## H interstitial in an amorphous In-Al mixed oxide (In:Al = 2:1 by moles of metal), mean across sites
HSE06 (relaxed in HSE06) results
remark: a learned potential made the glass; not checked against measurements; the RPA puts such levels lower in energy
transition level below conduction band (+1/-1, counting only the hydride at -1): -0.75 eV

## interstitial oxygen in amorphous indium gallium zinc oxide (In:Ga:Zn = 2:1:2), at a site where it rests at charge 0 as a peroxide ion, with O bonded to Zn at 1.99 Å, Zn at 2.05 Å, and O bonded to Ga at 2.10 Å, In at 2.24 Å, Zn at 2.25 Å
r²SCAN results
remark: a learned potential made the glass; not checked against measurements, and a related check on crystals missed; the RPA puts such levels lower in energy; one site in one model
transition level below conduction band (0/-2): 0.65 eV

## an O vacancy in amorphous SnO2, mean over 16 sites with 3 Sn around the O site
HSE06 results
remark: a learned potential made the glass; not checked against measurements; the RPA puts such levels lower in energy; some of its traps are shallow in r2SCAN, and may ionise in a larger cell; at some sites another trap is over 1 eV lower
transition level below conduction band (+2/0): -0.88 eV
transition level below conduction band (+2/0, after any downhill hop at each charge): -1.00 eV

## ZnO, iridium dopant on a zinc site
HSE06 results
remark: spin-orbit coupling matters here, and is left out; less sure for a partly filled d or f shell; the host's gap may be too narrow
transition level below conduction band (+1/0): 0.20 eV

## Hf substituting for N in free-standing single-layer h-BN
rev-vdW-DF2 results
remark: the same atoms are lower as another defect; the conduction band edge is a weakly bound state; such values missed their lab check
transition level below conduction band (+1/0): 3.81 eV
transition level below conduction band (0/-1): 1.30 eV

## F on O's site in amorphous Ga-Zn oxide (Ga:Zn = 1:1), at an O site originally bonded to Ga at 1.86 Å, Ga at 1.87 Å, Zn at 1.93 Å
DD-PBE0 results
remark: a learned potential made the glass; not checked against measurements; one site in one model; includes a lasting rearrangement of the glass
transition level below conduction band (+1/-1): 0.45 eV

## ferroelectric LiNbO3 (space group R3c), interstitial Ru
DD-RSH-CAM results
remark: a lower state may be missing; less sure for a partly filled d or f shell; the guest may have taken a host atom's site; this method missed its lab check
transition level below conduction band (+1/0): 0.51 eV

## ζ-Nb₂O₅, ruthenium dopant on a niobium site
HSE06 results
remark: less sure for a partly filled d or f shell; the host's gap is unsure
transition level below conduction band (-2/-3): 0.47 eV

## interstitial oxygen in amorphous indium gallium zinc oxide (In:Ga:Zn = 1:4:1), site hosting a peroxo group at defect charge 0, one O having Ga and In neighbors at 1.94 and 2.22 Å respectively, its partner two Ga at 1.93 and 2.27 Å
HSE06 (relaxed in HSE06) results
remark: a learned potential made the glass; not checked against measurements, and a related check on crystals missed; one site in one model; a lower form of another sort isn't counted
transition level below conduction band (0/-1): 1.41 eV
transition level below conduction band (-1/-2): 1.98 eV
transition level above valence band (0/-1): 1.71 eV
transition level above valence band (-1/-2): 1.14 eV

## interstitial hydrogen in amorphous indium tin zinc oxide (In:Sn:Zn = 4:1:1), 150-atom supercell, sample 5
DD-PBE0 results
remark: a learned potential made the glass; not checked against measurements
transition level below conduction band (+1/-1, between each charge's most stable site, counting only the hydride at -1): -1.05 eV
transition level below conduction band (+1/-1, between each charge's most stable site): -0.65 eV

## O interstitial in an amorphous Ga-Zn mixed oxide (Ga:Zn = 5:1 by moles of metal), site where it relaxes to a peroxide ion in the 0 charge state, with one O coordinated to Ga at 1.92 and 2.02 Å and the other to Zn at 1.99 Å and Ga at 2.05 Å
HSE06 (relaxed in HSE06) results
remark: a learned potential made the glass; not checked against measurements, and a related check on crystals missed; one site in one model
transition level below conduction band (0/-1): 1.84 eV
transition level below conduction band (-1/-2): 2.01 eV
transition level above valence band (0/-2): 1.49 eV
transition level above valence band (0/-1): 1.57 eV
transition level above valence band (-1/-2): 1.40 eV

## H interstitial in an amorphous In-Mg mixed oxide (In:Mg = 5:1 by moles of metal), mean over samples
DD-PBE0 results
remark: a learned potential made the glass; not checked against measurements; some of its traps are shallow in r2SCAN, and may ionise in a larger cell
transition level below conduction band (+1/-1, between each charge's most stable site): -0.64 eV

## self-trapped holes (a peroxide at charge +2) in amorphous In-Ga oxide (In:Ga = 1:5), localized on atoms within a few Å of an O site at the valence band maximum, initially O–Ga 1.77 and 1.78 Å
DD-PBE0 results
remark: a learned potential made the glass; not checked against measurements, and a related check on crystals missed; a single hole may be bound too weakly; one site in one model
transition level below conduction band (+2/+1): 2.26 eV
transition level below conduction band (+1/0): 2.81 eV
transition level above valence band (+2/+1): 2.04 eV
transition level above valence band (+1/0): 1.49 eV

## ScAl7N8 (space group Cm), interstitial W, an ordered alloy
r2SCAN with HSE06 band edges results
remark: a lower state may be missing; spin-orbit coupling matters here, and is left out; less sure for a partly filled d or f shell; the host's gap may be too narrow
transition level below conduction band (+1/0): 1.30 eV

## interstitial oxygen in amorphous indium gallium zinc oxide (In:Ga:Zn = 10:1:1), at a site where it relaxes in charge state 0 to a peroxide ion, with O–In bonds of 2.17 and 2.21 Å on one O and 2.16 and 2.24 Å on the other
r²SCAN results
remark: a learned potential made the glass; not checked against measurements, and a related check on crystals missed; the RPA puts such levels lower in energy; one site in one model; includes a lasting rearrangement of the glass
transition level below conduction band (0/-2): 0.13 eV

## interstitial O₂ molecule in a-InGaZnO of composition In:Ga:Zn = 3:1:1, averaged over sites neighbouring voids
r²SCAN results
remark: a learned potential made the glass; not checked against measurements, and a related check on crystals missed
transition level below conduction band (-1/-2): -0.01 eV

## interstitial H in a-InGaZnO₄ at a reduced density of 5.24 g/cm³, mean across sites
HISS results
remark: a learned potential made the glass; not checked against measurements; some of its traps are shallow in r2SCAN, and may ionise in a larger cell
transition level below conduction band (+1/-1): -0.18 eV
transition level below conduction band (+1/-1, after any downhill hop at each charge): -0.18 eV

## interstitial O in amorphous In-Ga oxide (In:Ga = 1:1), at a site where it rests at charge 0 as a peroxide ion, with O bonded to Ga at 1.91 Å, In at 2.38 Å, and O bonded to In at 2.12 Å, In at 2.13 Å
HSE06 results
remark: a learned potential made the glass; not checked against measurements, and a related check on crystals missed; a single hole may be bound too weakly; one site in one model
transition level below conduction band (0/-1): 0.31 eV
transition level below conduction band (-1/-2): 1.10 eV
transition level above valence band (0/-1): 2.24 eV
transition level above valence band (-1/-2): 1.46 eV

## tetragonal GeSi₃ (space group P4̄m2), sodium dopant on a germanium site, ordered phase of the alloy
DD-RSH-CAM results
remark: this method missed its lab check
transition level below conduction band (0/-1): 0.20 eV

## interstitial H in amorphous In2O3 (in cells of 150 atoms), 150-atom supercell, sample 1
r²SCAN results
remark: a learned potential made the glass; not checked against measurements; the RPA puts such levels lower in energy; the trap may ionise in a larger cell
transition level below conduction band (+1/-1, between each charge's most stable site): -1.04 eV